Computed values

Pd2AgCuIn(11-20) surface (R3m, no. 160), 8.7 Å thick film
functional: DFT (r2SCAN)
calculated electronic band gap: 0.00 eV

Sc4IrPd3 (P4/mmm, no. 123), lithium replacing palladium (14-fold site), sublattice concentration 1/12
functional: DFT-PBEsol
density of states N(E) averaged over approximately E_F ± 0.4 eV: 0.685 states/eV per atom

WRh3Al2 (P4/mmm)
functional: hybrid DFT (HSE06)
density of states N(E) averaged over approximately E_F ± 0.4 eV: 0.222 states/eV per atom

MnCu2Ge (Cmcm, no. 63)
functional: DFT (r2SCAN)
degree of spin polarisation around E_F: -19.04 %
maximum local spin moment: 3.786 μB
Mn3Ge–Cu3Ge mixing energy (P63/mmc endmembers as reference): -40.21 meV atom⁻¹

sulphotsumoite (Bi3Te2S), boron replacing sulfur, sublattice concentration 1/6
functional: r2SCAN+rVV10
unit cell dimension a: 4.307 Å
length of lattice vector c: 23.64 Å
average distance from the dopant site to its 3 nearest neighbors: 2.486 Å
relative change in volume per atom: -1.350 %

BaZn2Bi2(100) surface (I4/mmm, no. 139), 10.0 Å thick film
functional: PET-OMat-S (machine-learned potential)
surface energy γ: 0.26 J m-2

Rb2Mg2BiAs (Imma)
functional: optB88-vdW
remark: doubtful: it includes the strain energy of another functional's geometry
RbMgAs–RbMgBi mixing energy (P4/nmm endmembers as reference): 18.07 meV atom⁻¹

Zn5S2SeTe2 (R3m, no. 160)
functional: Stillinger-Weber (force field)
lowest optical phonon frequency at Γ (imaginary shown as negative): 42.48 1/cm

Sn2Si7C (R3m), (11-20) surface, 5.8 Å film
functional: hybrid DFT (HSE06)
workfunction: 4.83 eV

VSn3SSe7 (Cm, no. 8), freestanding sheet, 1-layer-thick film
functional: rVV10
energy of cleavage: 0.38 J m-2

V8Au2AlSiB4 (Imm2, no. 44)
functional: DFT (r2SCAN)
cell volume per atom: 12.4 Å3/atom

Sr2Au4GaAl3 (P-4m2), neutral Sr vacancy, 30-atom cell
functional: DFT (r2SCAN)
average displacement of first-nearest-neighbor atoms away from the defect site: -0.035 Å
largest displacement of a host atom: 0.162 Å